| crystal | space group | system | theory | remark | result | observed |
|---|---|---|---|---|---|---|
| NiWP$_2$ | P6$_3$/mmc | - | DFT (LDA) | - | near-Fermi-level density of states (DOS, window half-width ≈ 0.2 eV) 0.279 states/eV per atom | - |
| (001) CaMgIn surface | Pnma | 4.4 Å film | r²SCAN+SOC | doubtful: it includes the strain energy of another functional's geometry | E$_{surf}$ 0.76 J/m2 | - |
| PoI$_4$ | P-1 | sulfur atom occupying an iodine lattice site (SI) (2-fold site), 1 in 24 | r²SCAN+D3(BJ) | - | substitution energy E$_{sub}$ 1.62 eV | - |
| BeCN2 | - | (100) film, about 9 Å thick (on the ordered crystal's own axes) | DFT-HSE06 | - | calculated bandgap 5.20 eV | - |
| YScPt4Al2 | P-6m2 | - | r²SCAN+rVV10 | - | near-Fermi-level density of states (DOS, window half-width ≈ 0.4 eV) 0.473 states/eV per atom | - |
| BaYF$_5$ | P4/mmm | neutral vacant barium site (VBa), 28-atom cell | WC | - | total spin moment m$_s$ of the cell 1.976 μ_B; largest atomic spin magnetic moment 0.290 μ_B | - |
| K$_2$TlAgH$_4$ | Imm2 | - | PET-MAD-S 1.6 (machine-learned potential) | - | V/N 18.0 Å^3/atom | - |
| ordered Hf$_{0.5}$Zr$_{0.5}$N | P-6m2 | - | DFT-r2SCAN | - | V/N 11.8 Å^3/atom | - |
| clinopyroxene NaFeGe$_2$O$_6$ | - | - | PBEsol+U | not the ground state | total magnetic moment per atom 0.50 μB per atom | - |
| CdZnO2 | Pna21 | (100) surface, 14.7 Å film | optPBE-vdW | - | ionisation energy 5.67 eV | - |
| (100) KSnBr$_3$ surface | Cmcm | 8.6 Å film | DFT-HSE06 | - | ionisation energy 5.38 eV | - |
| (110) MnGe$_4$Se$_5$ surface | I4 | 12.3 Å film | DFT (LDA) | - | largest atomic spin magnetic moment 4.092 μ_B | - |
| Pd$_3$Au$_2$AgSn$_6$ | C2/m | cadmium atom occupying a tin lattice site (CdSn) (next to 2 Ag, 1 Au and 3 Pd), 1 in 18 | DFT-PBEsol | - | substitution energy E$_{sub}$ 0.40 eV | - |
| Ba2CuF6 | Cmce | neutral Cu vacancy, 36-atom cell, from the pure elements | BLYP | doubtful: it includes the strain energy of another functional's geometry | energy of formation 3.72 eV | - |
| (11-20) ordered In$_{0.5}$Ga$_{1.5}$NAs surface | R3m | 3.6 Å film | DFT (LDA) | - | ionisation energy 5.49 eV | - |
| (11-20) Ti$_3$VAl$_2$N$_2$ surface | P3m1 | 4.4 Å film | DFT-HSE06 | - | electron work function 3.69 eV | - |
| CsRb4Br5 | Immm | - | DFT-HSE06 | - | calculated minimum direct band gap 5.367 eV | - |
| Ag2AsSe3 | Imm2 | (010) surface, 12.0 Å film | DFT-r2SCAN | - | ⟨d$_{NN}$⟩ 2.467 Å; slab thickness d between the centres of the outermost atoms 9.985 Å; minimum interatomic distance 2.336 Å | - |
| SrMgZn2F8 | Cmmm | (100) surface, 10.1 Å film | DFT-r2SCAN | - | calculated minimum direct band gap 4.425 eV | - |
| MnCrF$_5$ | C2/c | - | DD-RSH-CAM | - | calculated largest spacing between adjacent energy levels near the Fermi level 7.589 eV; calculated electronic gap between occupied and empty levels 7.589 eV; largest atomic spin magnetic moment 4.469 μ_B | - |
| ordered GaAs$_{0.5}$Sb$_{0.5}$ | Cm | lead atom occupying a gallium lattice site (PbGa) (site 4 of 8), 1 in 24 | DFT-HSE06 | - | calculated electronic gap between occupied and empty levels 0.000 eV | - |
| YScTe | P4/nmm | - | DFT-HSE06 | - | near-Fermi-level density of states (DOS, window half-width ≈ 0.2 eV) 0.724 states/eV per atom | - |
| HfSn$_4$SSe$_9$ | - | freestanding sheet | optB86b-vdW | doubtful | electron affinity 5.70 eV | - |
| eta-Fe$_5$Si$_3$ | - | - | DFT-HSE06 | - | near-Fermi-level density of states (DOS, window half-width ≈ 0.4 eV) 0.261 states/eV per atom; spin polarisation near the Fermi level -24.65 %; largest atomic spin magnetic moment 2.639 μ_B | ordered moment 1.55 μB (D8_8 (Mn5Si3 type), for Fe, 0 K, 6g site) |